Relaxed structures from a DFT study of an O vacancy near the interface of amorphous SiO2 on monolayer MoS2

They can include metastable forms and reference structures, such as a clean host or a free molecule. Learned potentials proposed many of the starting structures, and made any amorphous part.

A periodic cell (H8Mo16O85S32Si41), relaxed in r2SCAN+rVV10:
182
Lattice="12.6898 0 0 0 10.9897 0 0 0 22.2049" pbc="T T T"
S 0.932 0.001 1.485
S 4.101 0.002 1.487
S 7.271 0.001 1.484
S 5.69 2.749 1.487
S 8.863 2.743 1.48
S 12.037 2.747 1.476
S 2.518 2.753 1.484
S 0.936 5.498 1.483
S 4.104 5.494 1.492
S 7.27 5.487 1.494
S 10.452 5.492 1.48
S 2.527 8.241 1.513
S 5.689 8.243 1.491
S 8.862 8.249 1.484
S 12.032 8.238 1.484
S 10.448 10.984 1.476
Mo 0.933 1.833 3.038
Mo 4.104 1.835 3.04
Mo 7.278 1.831 3.041
Mo 10.45 1.828 3.035
Mo 2.518 4.58 3.047
Mo 5.687 4.575 3.049
Mo 8.868 4.573 3.038
Mo 12.037 4.582 3.032
Mo 0.927 7.324 3.046
Mo 7.283 7.326 3.039
Mo 10.445 7.324 3.036
Mo 5.688 10.079 3.046
Mo 8.859 10.071 3.037
Mo 12.034 10.072 3.037
Mo 4.11 7.32 3.052
Mo 2.517 10.083 3.05
S 0.924 0.006 4.602
S 4.102 0.014 4.599
S 7.277 0.002 4.601
S 2.516 2.746 4.6
S 5.691 2.743 4.603
S 8.869 2.743 4.597
S 12.036 2.756 4.578
S 0.924 5.493 4.603
S 4.104 5.49 4.609
S 7.283 5.491 4.598
S 10.448 5.492 4.59
S 2.516 8.245 4.604
S 5.7 8.24 4.597
S 8.862 8.239 4.596
S 12.028 8.24 4.599
S 10.442 10.981 4.58
H 4.811 8.734 6.914
O 11.025 1.45 7.103
H 11.763 6.783 7.239
O 4.536 9.499 7.429
H 10.717 0.613 7.463
O 10.935 4.035 7.675
H 10.16 8.382 7.686
O 9.617 9.189 7.731
O 10.974 6.712 7.786
O 0.566 2.763 7.899
Si 11.624 2.619 8.036
O 7.119 9.892 8.019
Si 5.583 10.108 8.497
Si 10.799 5.33 8.646
O 5.192 0.672 8.694
Si 8.349 9.107 8.729
O 3.037 2.189 8.829
O 7.939 7.582 9.085
Si 1.485 2.37 9.188
O 9.303 5.359 9.252
Si 4.482 1.862 9.504
O 5.453 3.144 9.465
O 6.571 5.414 9.492
O 11.326 2.287 9.615
O 11.988 5.221 9.741
O 0.858 0.955 9.754
Si 7.982 6.144 9.79
O 5.503 9.368 9.934
O 8.68 9.825 10.137
O 1.262 3.506 10.341
Si 5.512 4.511 10.319
Si 12.073 1.106 10.446
O 4.02 5.115 10.376
O 11.129 10.781 10.409
O 1.645 6.097 10.527
Si 0.554 4.915 10.709
O 3.723 7.641 10.751
O 9.049 1.244 11.134
O 4.286 1.57 11.083
Si 3.13 6.213 11.147
Si 4.508 8.97 11.126
Si 9.634 10.712 11.053
O 3.401 10.132 11.35
O 8.055 6.124 11.41
O 5.909 4.364 11.893
O 12.366 1.515 11.988
O 10.492 5.938 11.977
Si 3.669 0.529 12.146
O 9.031 3.674 12.184
O 0.128 4.991 12.289
O 6.91 2.093 12.43
Si 8.535 2.142 12.381
Si 9.06 5.298 12.361
O 5.405 8.788 12.47
O 0.627 10.097 12.481
O 9.657 10.102 12.561
O 2.281 1.143 12.693
O 12.416 7.613 12.696
O 3.119 6.036 12.773
Si 0.743 0.685 12.878
Si 11.81 6.124 12.886
Si 6.033 3.286 13.084
O 4.74 0.172 13.313
Si 0.546 8.788 13.424
Si 5.709 9.895 13.623
O 7.253 10.343 13.636
O 9.024 1.351 13.731
O 4.597 2.845 13.695
O 2.057 8.26 13.72
Si 8.816 10.717 13.82
O 8.795 5.627 13.911
Si 2.672 6.814 14.128
O 0.318 0.883 14.416
O 6.87 3.84 14.368
O 11.347 5.995 14.435
O 12.558 9.284 14.827
O 1.506 6.016 14.958
Si 9.846 6.045 15.062
O 3.941 7.03 15.117
O 5.352 9.27 15.061
Si 4.019 2.856 15.215
O 9.377 10.108 15.191
O 2.802 3.883 15.269
O 9.305 7.486 15.548
Si 0.202 10.708 15.537
O 3.496 1.397 15.651
Si 6.747 3.607 15.969
Si 1.758 4.828 16.04
Si 4.705 8.138 16.032
O 5.17 3.354 16.253
O 9.865 4.975 16.271
Si 9.258 8.921 16.28
O 1.649 10.579 16.254
O 7.591 2.293 16.441
O 0.5 3.905 16.532
O 11.805 0.224 16.572
Si 2.637 0.732 16.844
O 7.328 4.855 16.837
O 5.945 7.435 16.879
O 7.885 9.164 17.126
O 10.541 8.927 17.244
O 2.401 5.465 17.392
Si 8.826 4.873 17.509
O 9.608 1.066 17.641
O 1.805 1.871 17.63
O 3.63 10.93 17.832
Si 11.168 0.808 17.926
Si 8.365 2.059 17.862
Si 0.623 2.964 17.878
Si 3.939 9.327 17.903
Si 6.703 8.408 17.965
O 11.954 2.187 18.28
O 8.968 3.495 18.34
O 9.164 6.116 18.455
O 5.478 9.33 18.552
O 12.676 8.451 18.687
O 2.737 8.629 18.746
Si 11.17 9.05 18.726
H 6.796 0.769 18.848
O 7.352 1.537 19.007
Si 2.124 5.209 18.986
O 1.089 3.947 19.081
O 11.28 10.646 19.073
O 7.432 7.789 19.269
H 4.036 4.17 19.527
Si 1.368 8.131 19.486
O 1.478 6.523 19.65
Si 8.902 7.186 19.64
O 10.13 8.256 19.696
O 3.502 4.925 19.783
O 1.193 8.88 20.903
O 8.869 6.502 21.096
H 8.086 6.017 21.375
H 1.849 8.73 21.595

A periodic cell (H8Mo16O85S32Si41, charge +1, net moment 1 μB), relaxed in r2SCAN+rVV10:
182
Lattice="12.6898 0 0 0 10.9897 0 0 0 22.2049" pbc="T T T"
S 2.638 2.733 1.517
S 5.805 2.73 1.523
S 8.975 2.722 1.51
S 12.155 2.725 1.503
S 1.056 5.478 1.51
S 4.223 5.477 1.528
S 7.38 5.465 1.529
S 10.563 5.471 1.503
S 2.649 8.222 1.54
S 5.803 8.224 1.522
S 8.974 8.225 1.51
S 12.152 8.217 1.508
S 1.055 10.971 1.515
S 4.219 10.972 1.523
S 7.384 10.97 1.518
S 10.564 10.962 1.502
Mo 1.049 1.814 3.065
Mo 4.219 1.816 3.073
Mo 7.393 1.811 3.071
Mo 10.566 1.806 3.057
Mo 2.633 4.561 3.074
Mo 5.802 4.555 3.083
Mo 8.982 4.553 3.063
Mo 12.151 4.561 3.053
Mo 1.045 7.305 3.067
Mo 4.228 7.304 3.085
Mo 7.395 7.306 3.065
Mo 10.56 7.302 3.055
Mo 8.975 10.049 3.061
Mo 2.635 10.062 3.081
Mo 5.803 10.056 3.079
Mo 12.153 10.051 3.057
S 2.63 2.728 4.627
S 5.808 2.722 4.632
S 8.988 2.722 4.617
S 12.149 2.735 4.595
S 1.039 5.474 4.621
S 4.218 5.472 4.637
S 7.4 5.473 4.623
S 10.566 5.473 4.607
S 2.63 8.224 4.629
S 5.818 8.222 4.629
S 8.98 8.216 4.612
S 12.144 8.22 4.614
S 1.039 10.975 4.623
S 4.22 10.981 4.629
S 7.398 10.969 4.625
S 10.562 10.959 4.596
O 10.997 1.506 7.082
H 4.438 8.505 7.401
H 10.622 0.71 7.474
O 4.44 9.464 7.464
O 10.898 4.089 7.673
H 11.91 7.017 7.717
H 10.073 8.368 7.669
O 9.509 9.162 7.664
O 10.988 6.771 7.846
O 0.526 2.81 7.893
Si 11.585 2.672 8.039
O 7.036 9.892 7.994
Si 5.51 10.114 8.503
O 5.125 0.685 8.622
Si 10.765 5.368 8.673
Si 8.271 9.112 8.708
O 2.989 2.212 8.805
O 7.861 7.595 9.09
Si 1.442 2.394 9.184
O 9.252 5.388 9.225
Si 4.433 1.864 9.477
O 5.413 3.139 9.452
O 6.525 5.412 9.487
O 11.277 2.314 9.605
O 0.804 0.977 9.726
O 11.957 5.236 9.755
Si 7.929 6.154 9.794
O 5.462 9.406 9.951
O 8.639 9.852 10.089
O 1.225 3.518 10.346
Si 5.47 4.503 10.315
Si 12.024 1.125 10.433
O 3.975 5.104 10.366
O 11.079 10.802 10.381
O 1.613 6.111 10.524
Si 0.524 4.929 10.727
O 3.717 7.631 10.71
O 4.24 1.536 11.045
Si 9.583 10.726 11.03
O 8.999 1.256 11.119
Si 3.104 6.217 11.139
Si 4.466 8.97 11.136
O 8.018 6.125 11.409
O 3.339 10.11 11.358
O 5.869 4.362 11.885
O 12.321 1.528 11.972
O 10.455 5.931 11.98
Si 3.618 0.52 12.132
O 8.987 3.677 12.184
O 0.099 5.006 12.301
O 6.867 2.096 12.434
Si 8.491 2.144 12.378
Si 9.02 5.299 12.368
O 5.358 8.783 12.479
O 0.569 10.108 12.469
O 9.602 10.1 12.53
O 2.234 1.149 12.669
O 12.364 7.623 12.695
O 3.096 6.06 12.763
Si 0.696 0.695 12.867
Si 11.768 6.132 12.895
Si 5.992 3.291 13.085
O 4.698 0.178 13.294
Si 0.499 8.8 13.416
Si 5.665 9.903 13.622
O 7.211 10.342 13.63
O 8.989 1.345 13.719
O 4.553 2.852 13.688
O 2.014 8.275 13.699
Si 8.776 10.712 13.804
O 8.755 5.633 13.916
Si 2.632 6.835 14.117
O 0.278 0.895 14.406
O 6.824 3.855 14.367
O 11.305 5.999 14.443
O 12.519 9.297 14.823
O 1.462 6.032 14.935
Si 9.804 6.046 15.071
O 3.892 7.052 15.116
O 5.301 9.294 15.065
Si 3.971 2.87 15.206
O 9.348 10.099 15.171
O 2.749 3.893 15.251
Si 0.162 10.722 15.529
O 3.456 1.41 15.647
O 9.264 7.483 15.565
Si 6.695 3.627 15.968
Si 1.708 4.843 16.018
Si 4.658 8.157 16.031
O 5.115 3.381 16.247
O 9.821 4.977 16.283
Si 9.223 8.928 16.276
O 1.607 10.594 16.251
O 7.532 2.308 16.441
O 0.45 3.925 16.517
O 11.764 0.236 16.566
Si 2.592 0.75 16.84
O 7.28 4.87 16.841
O 5.9 7.456 16.877
O 7.851 9.181 17.122
O 10.505 8.936 17.248
O 2.353 5.486 17.369
Si 8.777 4.878 17.515
O 9.563 1.084 17.621
O 1.757 1.891 17.621
O 3.581 10.951 17.836
Si 11.122 0.83 17.911
Si 8.311 2.064 17.855
Si 0.575 2.985 17.862
Si 3.898 9.35 17.902
Si 6.663 8.43 17.956
O 11.906 2.209 18.27
O 8.905 3.5 18.352
O 9.119 6.112 18.477
O 5.44 9.355 18.549
O 12.627 8.476 18.74
Si 11.121 9.078 18.731
H 6.726 0.777 18.806
O 2.704 8.653 18.766
O 7.308 1.518 18.999
Si 2.08 5.227 18.96
O 1.04 3.97 19.066
O 11.226 10.674 19.07
O 7.389 7.806 19.262
H 4.062 4.283 19.373
Si 1.337 8.144 19.494
O 1.436 6.535 19.644
Si 8.859 7.208 19.634
O 3.466 4.937 19.747
O 10.077 8.286 19.706
O 1.206 8.867 20.943
O 8.816 6.538 21.108
H 8.126 5.888 21.264
H 2.002 8.889 21.482

A periodic cell (H8Mo16O85S32Si41, charge +2), relaxed in HSE06+D3(BJ):
182
Lattice="12.6898 0 0 0 10.9897 0 0 0 22.2049" pbc="T T T"
S 0.687 0.041 1.479
S 3.861 0.04 1.468
S 7.041 0.038 1.474
S 10.212 0.033 1.477
S 2.275 2.789 1.471
S 5.457 2.782 1.469
S 8.631 2.779 1.474
S 11.797 2.784 1.474
S 0.691 5.533 1.478
S 3.862 5.523 1.469
S 7.044 5.527 1.475
S 10.221 5.529 1.482
S 2.279 8.276 1.507
S 5.457 8.28 1.471
S 8.634 8.293 1.483
S 11.792 8.277 1.482
Mo 0.694 1.87 3.011
Mo 3.867 1.873 3.001
Mo 7.041 1.869 3.01
Mo 10.214 1.866 3.014
Mo 2.279 4.615 3.013
Mo 5.453 4.612 3.004
Mo 8.632 4.61 3.009
Mo 11.799 4.616 3.013
Mo 0.686 7.359 3.021
Mo 3.873 7.354 3.007
Mo 7.049 7.364 3.004
Mo 10.209 7.362 3.016
Mo 2.278 10.122 3.015
Mo 5.449 10.117 3.006
Mo 8.623 10.111 3.017
Mo 11.797 10.111 3.017
S 7.032 0.041 4.549
S 10.204 0.033 4.545
S 3.864 0.053 4.54
S 2.283 2.783 4.547
S 5.452 2.785 4.545
S 11.801 2.79 4.538
S 3.871 5.526 4.545
S 7.042 5.529 4.54
S 10.208 5.526 4.549
S 2.284 8.28 4.547
S 5.46 8.274 4.527
S 0.693 0.043 4.556
S 8.628 2.781 4.551
S 0.691 5.528 4.557
S 8.621 8.277 4.552
S 11.793 8.278 4.556
H 4.887 8.925 6.67
H 11.809 6.624 7.128
O 11.064 1.363 7.155
O 4.622 9.611 7.289
H 10.92 0.46 7.445
O 11.013 3.92 7.707
O 11.068 6.598 7.737
H 10.232 8.275 7.673
O 9.713 9.092 7.726
O 0.647 2.632 7.933
O 7.2 9.814 7.986
Si 11.702 2.509 8.076
Si 5.663 10.075 8.417
Si 10.876 5.244 8.625
Si 8.44 9.064 8.711
O 5.336 0.626 8.768
O 3.128 2.097 8.891
Si 1.572 2.286 9.223
O 8.046 7.562 9.16
O 9.398 5.317 9.263
Si 4.594 1.819 9.528
O 5.534 3.117 9.457
O 6.696 5.372 9.509
O 11.443 2.208 9.672
O 0.969 0.888 9.85
O 12.033 5.145 9.751
Si 8.097 6.108 9.813
O 5.479 9.22 9.784
O 8.754 9.863 10.081
O 4.129 5.165 10.229
O 1.346 3.453 10.348
Si 5.591 4.496 10.276
O 1.698 6.044 10.419
Si 12.182 1.045 10.521
O 11.225 10.732 10.492
Si 0.621 4.86 10.671
O 3.706 7.642 10.88
Si 3.172 6.156 11.032
Si 9.697 10.702 11.036
O 9.13 1.238 11.146
O 4.44 1.567 11.132
Si 4.569 8.955 11.052
O 3.525 10.151 11.338
O 8.165 6.067 11.441
O 5.873 4.351 11.882
O 10.614 5.998 12.013
O 12.47 1.423 12.082
Si 3.772 0.533 12.152
O 9.206 3.668 12.208
O 0.24 4.986 12.265
O 5.575 8.829 12.349
Si 8.657 2.159 12.383
Si 9.21 5.289 12.377
O 7.034 2.152 12.47
O 9.658 10.069 12.54
O 3.123 5.829 12.648
O 0.842 10.048 12.604
O 2.405 1.147 12.728
O 12.618 7.59 12.804
Si 11.953 6.117 12.893
Si 0.889 0.648 12.955
Si 6.104 3.316 13.084
O 4.79 0.125 13.372
Si 0.79 8.733 13.519
Si 5.825 9.903 13.518
O 9.129 1.352 13.732
O 2.305 8.137 13.744
O 7.326 10.36 13.729
O 4.721 2.807 13.783
Si 8.91 10.733 13.809
O 8.956 5.586 13.943
Si 2.761 6.611 13.987
O 6.919 3.97 14.34
O 11.509 5.955 14.447
O 0.538 0.827 14.522
O 4.19 6.659 14.881
O 5.454 9.061 14.927
O 1.664 5.946 14.968
O 0.233 9.217 14.981
Si 10.017 6.036 15.066
O 9.485 10.119 15.175
Si 4.173 2.885 15.303
O 2.857 3.78 15.357
O 9.458 7.497 15.491
Si 5.221 7.636 15.497
Si 0.465 10.672 15.655
O 3.782 1.426 15.897
Si 6.861 3.714 15.936
Si 1.848 4.787 16.09
Si 9.325 8.914 16.217
O 5.29 3.538 16.275
O 10.044 5.057 16.347
O 7.666 2.378 16.391
O 1.912 10.641 16.429
O 0.536 3.957 16.574
O 12.045 0.125 16.695
O 7.486 4.958 16.776
O 5.911 7.318 16.869
O 7.827 9.072 16.909
Si 2.762 0.897 17.006
O 10.471 8.964 17.319
O 9.757 1.153 17.44
O 2.482 5.461 17.431
Si 8.947 4.926 17.522
O 1.868 2.012 17.694
Si 8.492 2.093 17.761
Si 11.254 0.825 17.908
Si 0.635 3.05 17.936
Si 6.742 8.389 17.863
O 3.667 0.208 18.216
O 12.016 2.2 18.304
O 9.056 3.524 18.307
O 5.409 9.261 18.35
O 9.175 6.16 18.51
Si 3.91 9.688 18.502
O 12.635 8.551 18.744
O 7.485 1.389 18.811
O 2.731 8.71 18.754
Si 11.106 9.121 18.79
Si 2.145 5.257 19.019
O 1.057 4.05 19.133
O 11.193 10.715 19.11
O 7.418 7.868 19.199
Si 1.292 8.188 19.547
O 1.475 6.606 19.614
H 7.696 1.411 19.745
Si 8.874 7.228 19.679
O 3.535 4.944 19.763
O 10.089 8.306 19.758
H 3.563 4.87 20.719
O 1.291 8.997 20.913
O 8.732 6.578 21.12
H 7.939 6.154 21.458
H 1.702 8.678 21.734

A periodic cell (H8Mo16O85S32Si41, charge +1, net moment 1 μB), relaxed in HSE06+D3(BJ):
182
Lattice="12.6898 0 0 0 10.9897 0 0 0 22.2049" pbc="T T T"
S 0.693 0.069 1.48
S 3.867 0.07 1.473
S 7.044 0.068 1.478
S 10.215 0.063 1.479
S 2.281 2.818 1.475
S 5.461 2.813 1.475
S 8.634 2.81 1.478
S 11.801 2.815 1.475
S 0.697 5.563 1.48
S 3.868 5.554 1.476
S 7.047 5.555 1.481
S 10.224 5.56 1.482
S 2.285 8.306 1.506
S 5.46 8.31 1.476
S 8.636 8.322 1.484
S 11.798 8.307 1.482
Mo 0.699 1.9 3.012
Mo 3.871 1.902 3.008
Mo 7.046 1.899 3.015
Mo 10.218 1.896 3.016
Mo 2.284 4.645 3.017
Mo 5.458 4.641 3.012
Mo 8.637 4.641 3.013
Mo 11.803 4.647 3.014
Mo 0.692 7.39 3.022
Mo 3.877 7.385 3.012
Mo 7.053 7.393 3.007
Mo 10.213 7.392 3.017
Mo 5.454 10.146 3.012
Mo 8.627 10.14 3.019
Mo 11.802 10.14 3.018
Mo 2.283 10.151 3.017
S 3.868 0.08 4.546
S 10.209 0.061 4.546
S 11.806 2.822 4.538
S 7.048 5.559 4.546
S 2.288 8.311 4.55
S 5.465 8.303 4.534
S 0.697 0.072 4.557
S 7.038 0.069 4.554
S 2.286 2.812 4.551
S 5.457 2.813 4.551
S 8.634 2.811 4.555
S 0.695 5.559 4.559
S 3.874 5.557 4.551
S 10.214 5.558 4.552
S 8.626 8.306 4.554
S 11.797 8.308 4.557
H 4.832 8.893 6.746
O 11.15 1.383 7.11
H 11.916 6.71 7.291
O 4.589 9.626 7.316
H 10.844 0.543 7.456
O 11.029 3.954 7.701
H 10.21 8.277 7.661
O 9.668 9.08 7.679
O 11.094 6.63 7.78
O 0.672 2.687 7.931
O 7.171 9.807 7.969
Si 11.729 2.545 8.059
Si 5.646 10.085 8.441
Si 10.89 5.261 8.649
Si 8.414 9.058 8.693
O 5.336 0.644 8.766
O 3.137 2.109 8.9
O 8.032 7.554 9.144
Si 1.58 2.299 9.226
O 9.398 5.326 9.252
O 5.536 3.121 9.496
O 6.69 5.369 9.527
Si 4.596 1.823 9.558
O 11.433 2.212 9.637
O 0.954 0.89 9.8
O 12.056 5.145 9.762
Si 8.092 6.108 9.819
O 5.491 9.24 9.808
O 8.75 9.864 10.047
Si 5.599 4.496 10.329
O 4.13 5.144 10.319
O 1.345 3.444 10.366
O 11.209 10.735 10.45
Si 12.171 1.043 10.484
O 1.716 6.035 10.467
Si 0.636 4.857 10.704
O 3.729 7.637 10.845
Si 9.686 10.7 11.017
O 9.124 1.236 11.12
O 4.431 1.55 11.148
Si 3.185 6.169 11.11
Si 4.579 8.951 11.082
O 3.517 10.14 11.34
O 8.178 6.076 11.44
O 5.931 4.351 11.919
O 12.464 1.429 12.035
O 10.613 5.954 12.016
Si 3.773 0.507 12.177
O 9.176 3.653 12.189
O 0.236 4.966 12.288
O 7.019 2.117 12.448
Si 8.641 2.139 12.37
Si 9.198 5.271 12.384
O 5.568 8.825 12.37
O 9.646 10.06 12.51
O 0.789 10.043 12.566
O 2.388 1.125 12.715
O 3.137 5.901 12.72
O 12.57 7.583 12.783
Si 0.867 0.638 12.921
Si 11.944 6.099 12.908
Si 6.117 3.284 13.104
O 4.78 0.105 13.391
Si 0.743 8.73 13.497
Si 5.797 9.856 13.602
O 9.129 1.332 13.71
O 2.248 8.171 13.746
O 7.312 10.364 13.707
O 4.708 2.811 13.765
Si 8.887 10.71 13.791
O 8.946 5.556 13.947
Si 2.794 6.685 14.088
O 6.958 3.858 14.377
O 0.483 0.837 14.475
O 11.492 5.936 14.457
O 0.134 9.232 14.934
O 1.628 5.973 14.985
O 4.116 6.757 15.021
O 5.443 9.044 14.973
Si 9.998 6.014 15.074
O 9.5 10.093 15.139
Si 4.14 2.881 15.28
O 2.84 3.796 15.329
Si 5.571 7.431 15.264
O 9.457 7.474 15.499
Si 0.393 10.68 15.605
O 3.711 1.419 15.832
Si 6.842 3.648 15.975
Si 1.839 4.8 16.077
Si 9.329 8.907 16.204
O 5.263 3.487 16.274
O 10.023 5.024 16.347
O 1.83 10.636 16.381
O 7.622 2.308 16.472
O 11.976 0.16 16.638
O 0.535 3.945 16.567
O 7.473 4.884 16.813
O 5.955 7.303 16.861
O 7.868 9.1 16.923
Si 2.719 0.863 16.951
O 10.511 8.951 17.28
O 2.48 5.421 17.44
O 9.714 1.091 17.534
Si 8.941 4.884 17.534
O 1.855 1.978 17.688
Si 8.466 2.057 17.832
Si 6.745 8.35 17.804
Si 11.245 0.806 17.91
Si 0.631 3.029 17.92
O 3.65 0.132 18.105
O 12.002 2.187 18.293
O 9.074 3.487 18.328
O 5.455 9.262 18.363
Si 3.938 9.612 18.363
O 9.189 6.11 18.527
O 2.753 8.64 18.646
O 12.67 8.494 18.7
Si 11.148 9.083 18.747
O 7.461 1.41 18.92
Si 2.15 5.213 19.017
O 1.044 4.018 19.133
O 11.266 10.672 19.094
O 7.452 7.869 19.162
Si 1.347 8.152 19.478
O 1.509 6.571 19.633
Si 8.884 7.229 19.645
O 10.13 8.278 19.722
H 7.754 1.314 19.826
O 3.528 4.863 19.773
H 3.539 4.797 20.729
O 1.369 8.997 20.832
O 8.738 6.623 21.117
H 7.944 6.16 21.391
H 1.765 8.668 21.652

A periodic cell (H8Mo16O85S32Si41), relaxed in HSE06+D3(BJ):
182
Lattice="12.6898 0 0 0 10.9897 0 0 0 22.2049" pbc="T T T"
S 0.897 0.047 1.499
S 4.066 0.049 1.501
S 7.236 0.047 1.498
S 10.413 0.04 1.491
S 2.483 2.799 1.499
S 5.656 2.795 1.502
S 8.828 2.789 1.495
S 12.002 2.793 1.49
S 0.901 5.543 1.497
S 4.069 5.538 1.506
S 7.236 5.533 1.509
S 10.418 5.537 1.496
S 2.492 8.287 1.526
S 5.655 8.288 1.505
S 8.828 8.295 1.498
S 11.997 8.284 1.496
Mo 0.898 1.879 3.033
Mo 4.069 1.881 3.035
Mo 7.244 1.877 3.037
Mo 10.415 1.874 3.029
Mo 2.482 4.626 3.042
Mo 5.652 4.622 3.044
Mo 8.834 4.619 3.033
Mo 12.002 4.627 3.028
Mo 0.892 7.369 3.038
Mo 4.074 7.365 3.045
Mo 7.249 7.372 3.033
Mo 10.411 7.37 3.03
Mo 2.482 10.129 3.043
Mo 5.653 10.125 3.039
Mo 8.824 10.117 3.031
Mo 12 10.117 3.031
S 7.242 0.047 4.574
S 10.407 0.036 4.554
S 0.889 0.051 4.575
S 4.066 0.059 4.573
S 2.481 2.792 4.575
S 5.656 2.789 4.578
S 8.835 2.788 4.572
S 12.001 2.801 4.552
S 0.889 5.539 4.576
S 4.068 5.536 4.583
S 7.249 5.538 4.572
S 10.414 5.538 4.565
S 2.479 8.29 4.575
S 5.664 8.285 4.567
S 8.827 8.285 4.569
S 11.994 8.286 4.571
H 4.857 8.825 6.793
O 11.017 1.476 7.081
H 11.812 6.785 7.266
H 10.724 0.63 7.424
O 4.538 9.511 7.385
O 10.952 4.04 7.69
H 10.136 8.322 7.689
O 9.588 9.122 7.714
O 11.013 6.71 7.792
O 0.573 2.75 7.891
Si 11.632 2.618 8.03
O 7.106 9.865 8.007
Si 5.572 10.102 8.47
O 5.198 0.668 8.687
Si 10.82 5.335 8.653
Si 8.333 9.086 8.725
O 3.039 2.177 8.834
O 7.919 7.578 9.134
Si 1.486 2.357 9.181
O 9.324 5.38 9.249
Si 4.484 1.847 9.506
O 5.452 3.128 9.486
O 6.6 5.375 9.516
O 11.338 2.263 9.602
O 0.861 0.94 9.737
O 12.003 5.224 9.75
Si 7.996 6.13 9.811
O 5.463 9.352 9.894
O 8.682 9.847 10.101
O 1.256 3.49 10.332
Si 5.531 4.489 10.343
Si 12.083 1.088 10.436
O 4.051 5.111 10.404
O 11.131 10.772 10.412
O 1.67 6.069 10.534
Si 0.567 4.903 10.711
O 3.731 7.624 10.783
Si 9.631 10.708 11.04
O 9.057 1.24 11.139
O 4.286 1.536 11.078
Si 4.516 8.96 11.118
Si 3.146 6.195 11.168
O 8.078 6.091 11.427
O 3.404 10.107 11.363
O 5.922 4.337 11.915
O 12.388 1.486 11.975
O 10.508 5.921 11.992
Si 3.675 0.505 12.147
O 9.064 3.654 12.21
O 0.142 4.984 12.288
Si 8.561 2.127 12.396
Si 9.084 5.275 12.381
O 5.452 8.801 12.434
O 6.941 2.089 12.463
O 0.645 10.071 12.497
O 9.634 10.076 12.536
O 2.291 1.117 12.696
O 12.416 7.601 12.721
O 3.12 6.016 12.79
Si 0.755 0.661 12.876
Si 11.825 6.107 12.895
Si 6.06 3.275 13.115
O 4.747 0.155 13.31
Si 0.556 8.769 13.444
Si 5.723 9.886 13.612
O 9.057 1.321 13.73
O 4.632 2.827 13.73
O 2.054 8.222 13.746
O 7.259 10.342 13.658
Si 8.826 10.693 13.812
O 8.822 5.607 13.928
Si 2.678 6.784 14.148
O 0.32 0.871 14.407
O 6.891 3.835 14.396
O 11.369 5.962 14.442
O 12.579 9.28 14.842
O 1.531 5.979 14.99
O 5.347 9.241 15.031
Si 9.874 6.023 15.075
O 3.949 7.008 15.126
Si 4.057 2.842 15.247
O 9.4 10.071 15.17
O 2.839 3.862 15.299
Si 0.221 10.708 15.536
O 9.342 7.464 15.555
O 3.539 1.388 15.692
Si 6.778 3.597 15.994
Si 4.724 8.118 16.02
Si 1.79 4.796 16.07
O 1.669 10.591 16.245
O 5.205 3.343 16.281
O 9.893 4.966 16.292
Si 9.282 8.901 16.272
O 7.62 2.282 16.46
O 11.829 0.22 16.575
O 0.539 3.868 16.56
Si 2.664 0.716 16.864
O 7.363 4.837 16.863
O 5.969 7.422 16.855
O 7.904 9.143 17.106
O 10.555 8.918 17.246
O 2.427 5.429 17.422
Si 8.86 4.853 17.531
O 9.64 1.053 17.652
O 1.842 1.846 17.668
O 3.641 10.888 17.841
Si 11.197 0.789 17.934
Si 8.398 2.042 17.875
Si 0.658 2.934 17.907
Si 6.725 8.388 17.943
Si 3.957 9.29 17.896
O 11.991 2.156 18.302
O 9.004 3.473 18.352
O 9.197 6.077 18.495
O 5.496 9.295 18.54
O 0.001 8.427 18.693
O 2.752 8.585 18.725
Si 11.189 9.03 18.724
H 6.834 0.753 18.862
O 7.391 1.517 19.02
Si 2.142 5.186 19.013
O 1.115 3.919 19.109
O 11.305 10.622 19.072
O 7.458 7.769 19.24
Si 1.387 8.107 19.482
H 4.04 4.148 19.593
Si 8.919 7.174 19.647
O 1.486 6.501 19.657
O 10.149 8.239 19.692
O 3.513 4.913 19.821
O 1.236 8.866 20.893
O 8.857 6.529 21.116
H 8.065 6.072 21.404
H 1.871 8.69 21.594
